Calculated properties

We ran DFT-PBEsol on a (0001) surface slab of Au2InGa2 intermetallic (~13 Å thick, indexed on the ordered crystal's axes, outermost Ga replaced by Sn) and found that its calculated band gap is 0.00 eV. When TiVGeSi3 [C222, No. 21] is calculated with PET-OMat-S (machine-learned potential), the bulk modulus is 150 GPa. When Mo(W)^{0} (next to 3 Se and 3 Te) in WMoSe3Te [P3m1, No. 156] (36-atom cell, chemical potentials of the pure elements) is calculated with MACE-MPA-0 (machine-learned potential) (remark: doubtful: it includes the strain energy of another functional's geometry), the formation energy is -0.42 eV. When the (11-20) surface of CdZnSSe [R3m] (8.0 Å film) is calculated with DFT-r2SCAN, the mean distance to the nearest neighbour is 2.412 Å, the distance between the film's outermost nuclei is 7.088 Å and the shortest distance between two atoms is 2.258 Å. When CsNaPdI2Br4 [I-4m2, No. 119] is calculated with DFT-r2SCAN, the density is 4.427 g/cm³, the mean distance to the nearest neighbour is 2.836 Å, the lattice constant a is 8.400 Å, the lattice constant c is 8.885 Å, the mean distance from Cs to its 8 nearest neighbours is 3.744 Å and the mean distance from Na to its 8 nearest neighbours is 3.744 Å. When Al8P3As2Sb3 [Pm] is calculated with DFT-r2SCAN, the volume is 24.2 Å³ per atom. We ran PBE+D3(BJ) on In(Mo) in ordered W0.5Mo0.5S2 [R3m, No. 160] (substitution level 1/4) and found that its substitution energy is 5.55 eV. We ran PET-MAD-S 1.6 (machine-learned potential) on ZrTiGe2Si2 [F222, No. 22] and found that its volume is 16.3 Å³ per atom. We ran DFT-PBE on S(W)^{0} in a sheet of WSSe (simulation box of 36 atoms) (remark: doubtful) and found that its work function is 5.02 eV. We ran LAK on the (10-11) surface of R8 Si [R-3] (10.5 Å film, hydrogen-capped) (remark: doubtful: it includes the strain energy of another functional's geometry) and found that its surface energy relative to the bulk and H2 molecules is -0.126 J/m². We ran DFT-PBEsol on As(Si) (next to 5 Co and 3 Fe) in iron cobalt silicide Fe3Co3Si2 [R3m, No. 160] (with 12.5% arsenic) (remark: doubtful) and found that its density of states within about 0.4 eV of the Fermi level is 0.633 states/eV per atom and its spin polarisation near the Fermi level is -24.97 %. We ran HSE06@PBE on the (11-20) face of ordered CdSe0.5Te0.5 [R3m, No. 160] (d_slab = 4.5 Å) and found that its ionization energy is 6.08 eV.